Computed values

| Compound | Case | Theory | Remark | Stable charge across the gap of Si0.75Ge0.25 [e] |
|---|---|---|---|---|
| interstitial O near the interface of SiO2 on Si0.75Ge0.25(110) strained to Si | 0.3 Å into the Si0.75Ge0.25 from interface 1, bonded to 2 Si at charge 0, bonded to 2 Si at charge -2 | DFT-HSE06 | one site in one model; shallow levels aren't counted | 0.00 |